DFT results

DFT (r2SCAN) run on cubic boron monoarsenide (space group F-43m, #216), Oᵢ center, zero net charge (remark: rough, as an atom is too loosely held to be harmonic) finished: minimum principal value of the onsite force-constant tensor Φii of the oxygen atom = 1.4 eV/Å², on-site IFC of O (intermediate axis) = 10.1 eV/Å², on-site IFC of O (stiffest axis) = 61.6 eV/Å²
PBE0-D3(BJ) run on the gas-phase reaction NiI2 + SiH4 → NiHI + SiH3I (remark: not checked against measurements; the saddle lies below the separated products; oxidative addition wasn't searched) finished: HTS − ΣH(separated reactants) at 298 K, one step = 56.2 kJ/mol, activation entropy ΔS‡ at 298 K and 1 bar, elementary step, referenced to the isolated reactants = -111 J/(mol K)